Formula	Space group	System	Theory	Remark	Relative energy vs. R3 ordering [meV atom⁻¹]
Ge1 Sb2 Se6 Si1	#148	ordered R-3 structure with 0% unlike-atom pairs	HSE06+D3	-	1.799
S6 Sn1 Ti1 Zr1	#148	ordered R-3 structure with 0% unlike-atom pairs	PBE0	doubtful: it includes the strain energy of another functional's geometry	-16.71